Simulation summary

compound  symmetry  case  method  result
Rh3ScB4  P6_3/m, no. 176  neutral Rh-site vacancy (V_Rh), 32-atom cell  r2SCAN+SOC  density of states within about 0.4 eV of the Fermi level 0.232 states/eV per atom
AlGa2CuSr  I-4m2, no. 119  -  optB88-vdW  density of states within about 0.4 eV of the Fermi level 0.364 states/eV per atom
BiSc3SbTe  C2, no. 5  -  WC  density of states within about 0.4 eV of the Fermi level 0.489 states/eV per atom
B2 RuSi  -  Pb replacing Ru (Pb_Ru), 12.5% Pb  DFT (r2SCAN)  density of states within about 0.4 eV of the Fermi level 0.577 states/eV per atom
NiPt2Fe5  Pbam, no. 55  -  hybrid DFT (HSE06)  density of states within about 0.4 eV of the Fermi level 0.286 states/eV per atom; spin polarisation near the Fermi level -41.22 %; largest spin moment on one atom 3.366 μB
In8Cu2AgNi  C222, no. 21  -  DFT (PBEsol)  density of states within about 0.4 eV of the Fermi level 0.392 states/eV per atom
Ta2ScSr3O9  P-3m1, no. 164  -  BEEF-vdW  density of states within about 0.4 eV of the Fermi level 0.192 states/eV per atom
ZrSc5P6  C2/m, no. 12  neutral antisite Zr on the Sc sublattice (Zr_Sc) (site 2 of 3), 36-atom cell  hybrid DFT (HSE06)  density of states within about 0.4 eV of the Fermi level 0.183 states/eV per atom
CuAuBa2  Pmc2_1, no. 26  Zn replacing Au (Zn_Au), 1 in 8  hybrid DFT (HSE06)  density of states within about 0.4 eV of the Fermi level 0.556 states/eV per atom
ScTa2Al4  I4/mmm  Zr substituting for Ta, 1 in 8  DFT (r2SCAN)  density of states within about 0.4 eV of the Fermi level 0.465 states/eV per atom
Sc2AsSe  P4/mmm, no. 123  -  DFT (PBEsol)  density of states within about 0.4 eV of the Fermi level 0.373 states/eV per atom
ZnPd6Ta  P4/mmm, no. 123  -  HSE12  density of states within about 0.4 eV of the Fermi level 0.210 states/eV per atom
Hf8C4N3  C2/m, no. 12  Nb replacing Hf (Nb_Hf) (next to 4 C and 1 N), 1 in 16  HSE12  density of states within about 0.4 eV of the Fermi level 0.172 states/eV per atom
Au2PtY  I-4m2, no. 119  -  DFT (r2SCAN)  density of states within about 0.4 eV of the Fermi level 0.325 states/eV per atom
VNiGa  I4mm  neutral Ni-on-V antisite, 27-atom cell  HSEsol  density of states within about 0.4 eV of the Fermi level 0.519 states/eV per atom
CaY3Si8  P-4m2  neutral Si vacancy (site 2 of 4), 48-atom cell  hybrid DFT (HSE06)  density of states within about 0.4 eV of the Fermi level 0.280 states/eV per atom